First-principles data

crystal	space group	system	measured	functional	result
BTO	No. 38	biaxially strained by -4.5% in the (010) plane, cell otherwise fixed	-	DFT (PBE)	ΔE vs. the undeformed cell 62.03 meV per atom; mean in-plane stress σ∥ (positive = tensile) -18.30 GPa
dicobalt silicide	No. 225	↑↓↑↓ spin stacking of (110) planes	-	DFT (LDA)	net magnetic moment μ 0.00 μ_B/atom
HgCoMn4O8	No. 216	-	-	DFT (r2SCAN)	net magnetic moment μ 0.93 μ_B/atom
Zn4S3Se	No. 156	-	-	B3LYP	calculated energy band gap 2.85 eV
cinnabar mercury telluride	-	(0001)-plane biaxial strain: +1%	unstrained HgTe (F-43m): hole mass 0.5 m_e	DFT (PBEsol)	hole effective mass (harmonic mean over directions) 1.455 m₀; ΔE vs. the undeformed cell 0.708 meV per atom; mean in-plane stress σ∥ (positive = tensile) 0.473 GPa
LiAlTaP3	No. 40	under +3% shear between [001] and [010]	-	MACE-MPA-0 (machine-learned potential)	ΔE vs. the undeformed cell 0.716 meV per atom; shear stress component 0.379 GPa
stannite Cu2ZnGeTe4	-	-	-	PET-OMat-S (machine-learned potential)	E_form -0.19 eV per atom
Be2ZnH6	C222	-	-	HSE06@PBE	calculated lowest direct bandgap 6.953 eV